TASK run on oxygen vacancy near the Al₂O₃/In₀.₅Ga₀.₅As(110) interface, 4.2 Å into the amorphous Al2O3 from interface 2, the lower (110) face of In0.5Ga0.5As against Al2O3, at a site bonded to 3 Al (remark: one site in one model; one charge is only metastable; includes a wider rearrangement of the stack; a lower structure may be missing; the same calculation in HSE06 missed its lab check) finished: transition level above valence band of In0.5Ga0.5As (+2/+1) = 1.16 eV